Computed values

- orthorhombic barium orthogermanate (Ba2GeO4) (Fddd): DFT-r2SCAN density 5.275 g/cm³, mean distance to the nearest neighbour 2.024 Å, lattice constant a 6.878 Å, lattice constant b 10.85 Å, lattice constant c 13.88 Å, mean distance from the Ge site to its 4 nearest neighbours 1.771 Å; vs experiment: Ba2GeO4 (orthorhombic, Pnma): density = 5.71 g/cm³
- Hf2PbGeO8 (Cmm2): DFT-r2SCAN density 8.774 g/cm³, mean distance to the nearest neighbour 1.984 Å, lattice constant a 6.733 Å, lattice constant b 6.744 Å, lattice constant c 6.375 Å, mean distance from the Pb site to its 6 nearest neighbours 2.165 Å